low-density a-InGaZnO₄ (ρ = 5.24 g/cm³), Ga atom (neighbours O at 1.81, 1.82 and 1.85 Å; nearest metal Ga at 3.12 Å; 1.74 Å from the defect) with the most spin in its sphere at an O vacancy (charge +1; the missing O was bonded to 2 Ga and 2 Zn; nearest metals Ga at 1.7 Å, Ga at 1.9 Å, Zn at 2.5 Å, Zn at 3.3 Å and Zn at 3.7 Å) by r2SCAN meta-GGA (remark: a learned potential made the glass; this form is never the stable one in HSE06) => s-orbital spin population in the atom's PAW sphere 0.054 electrons, l = 1 projected spin population in the atom's PAW augmentation sphere 0.080 electrons, d contribution to the atomic spin moment inside the PAW sphere 0.013 electrons